First-principles data

We ran HSE06 hybrid DFT on In4Si3O8 in #5 and found that its computed band gap Eg is 0.44 eV.